According to rVV10, a sheet of PdV2Te6 (C2/m) (layer count 1) has an E_f of -0.12 eV per atom. According to BEEF-vdW, the point defect Sc_Ti in TiTaWAl (F-43m) (sublattice concentration 1/8) has a density of states N(E) averaged over approximately EF ± 0.4 eV of 0.566 states/eV per atom. At the PBEsol level, Ti4Nb2Mo (001) (P-1) (12.1 Å thin film) shows a calculated band gap of 0.00 eV. At the r2SCAN level, the point defect Sn_Si (site 5 of 5) in Si5C7 (Pm) (sublattice concentration 1/20) shows a ΔE_sub of 3.58 eV. At the MACE-MPA-0 (machine-learned potential) level, the point defect Hf_Zr in ZrTi4Co (P4/mmm) (sublattice concentration 1/4) shows a ΔE_sub of 0.09 eV. According to PET-OMat-S (machine-learned potential), Cu8Pt3 (C2/m) has an E_f of -0.13 eV per atom. At the PBEsol level, the (100) surface of CaNi4Sb2 (P42/mnm) (11.3 Å film) shows a specific surface energy of 0.99 J m⁻². According to r2SCAN, Se substituting for In in zinc-blende InSb (F-43m) (1 in 16) has a lattice parameter a of 6.580 Å, a mean dopant-site bond length (CN = 4) of 2.875 Å and a change in cell volume per atom of 1.041 %. According to r2SCAN, Au3Sb2 (R-3m) has a lattice parameter a of 4.005 Å, a lattice parameter c of 24.23 Å, a theoretical density of 12.36 g cm⁻³, a mean NN distance of 2.804 Å and a minimum interatomic distance of 2.785 Å. At the r²SCAN+D3(BJ) level, CdBr2 (C2/m) shows a calculated band gap of 3.50 eV. As measured, CdBr2 (R-3m) has a band gap of 4.47 eV. At the r²SCAN+SOC level, orthorhombic GdTiO3 shows a density of states N(E) averaged over approximately EF ± 0.4 eV of 0.446 states/eV per atom, a largest local spin magnetic moment μ_spin of 6.759 μB and a largest magnitude of the atomic orbital moment μL of 0.014 μB. According to PBEsol, the point defect V_Ni^{×} (5-fold site) in YNi3Si3 (I4/mmm) (cell size N_atoms = 28) has a density of states N(E) averaged over approximately EF ± 0.4 eV of 0.426 states/eV per atom. At the r2SCAN level, HfZr7Fe2Ni2As4 (Cm) shows an average distance d_avg from Zr to the 7 nearest atoms of 2.796 Å and an average distance d_avg from Hf to the 7 nearest atoms of 2.804 Å. At the HISS level, the point defect Nb_Ti in TiV2Sn (P4_2/mmc) (Nb doping level: 12.5%) (remark: doubtful: the cells may differ in a second way, such as a distortion that only some of them made, so their differences needn't come from the stated change) shows a density of states N(E) averaged over approximately EF ± 0.4 eV of 0.633 states/eV per atom. At the PBEsol level, the (001) surface of RuBiO4 (P21/c) (11.0 Å film) shows an electron work function of 4.96 eV. According to r2SCAN, the point defect Al_Ni in hexagonal close-packed nickel (sublattice concentration 1/36) (remark: doubtful) has a ΔE_sub of -1.51 eV. At the HISS level, WPt3Ni (110) (C2/c) (8.4 Å thin film) shows a calculated band gap of 0.00 eV. At the r²SCAN+rVV10 level, Sn3WSe8 (P-3m1) (remark: doubtful: the cell and its end members may not have kept one structure) shows an enthalpy of mixing ΔH_mix from the P-3m1 end members SnSe2 and WSe2 of 48.77 meV per atom. According to SCAN+rVV10, IrPTe (Pca2_1) has a calculated band gap of 0.95 eV. According to HSE06, a (11-20) film of BaRhTeO6 (thickness: approx. 8 Å, indexing: ordered cell, substitution: S for outermost O) has an electron work function of 5.84 eV. According to TASK, the (001) surface of RhIn4 (P4/mmm) (12.0 Å film) (remark: doubtful) has a density of states N(E) averaged over approximately EF ± 0.2 eV of 0.396 states/eV per atom. At the HSE06 level, PdCuZnAl (110) (F-43m) (6.3 Å thin film) (remark: doubtful: the k-mesh, or the interpolation on it, may be too coarse) shows a density of states N(E) averaged over approximately EF ± 0.2 eV of 0.278 states/eV per atom. According to PBEsol, the point defect V_C^{×} (next to 2 Hf, 1 Nb and 3 Ta) in HfTa4Nb2C7 (C2/m) (28-atom cell, chemical potentials of the pure elements) has a defect formation enthalpy ΔHf of 0.76 eV. According to PBEsol, MgCu2SiSe4 (I-42m) has a bulk modulus K of 68 GPa. At the HSE06 level, the point defect W_Ge in GeSe2 (germanium(IV) selenide) (I-42d) (sublattice concentration 1/10) shows a ΔE_sub of 1.39 eV. At the HSE06 level, the point defect Ge_V in A15 V3Au (sublattice concentration 1/24) (remark: doubtful: it includes the strain energy of another functional's geometry) shows a ΔE_sub of -0.14 eV. At the r2SCAN level, the point defect V_Ni^{×} (6-fold site) in Ni5GaSe8 (I-4m2) (28-atom cell, chemical potentials of the pure elements) shows a defect formation enthalpy ΔHf of 1.57 eV. According to r2SCAN, the point defect Hg_Ga in Ti6Ga2N (P4/mmm) (sublattice concentration 1/8) has a ΔE_sub of 0.62 eV. According to HSE06, NaScAsPO7 (P1) has an enthalpy of mixing ΔH_mix from the C2 end members NaScAs2O7 and NaScP2O7 of 2.837 meV per atom. According to r2SCAN, the point defect V_Al^{×} (site 2 of 2) in Sr3LaTaAl3O12 (Amm2) (cell size N_atoms = 40) has an average outward relaxation of the first-neighbor shell around the defect of 0.134 Å and a largest displacement magnitude among host-lattice atoms of 0.202 Å. At the PBEsol level, the (110) surface of Y4ScAu5 (P4/mmm) (4.9 Å film) shows a density of states N(E) averaged over approximately EF ± 0.2 eV of 0.987 states/eV per atom. At the HSE06 level, the point defect F_i^{×} in Li2BiSbTe4 (P2/m) (cell size N_atoms = 32) shows a calculated widest band gap in the vicinity of the Fermi level of 1.297 eV and a calculated electronic gap between occupied and empty levels of 0.000 eV.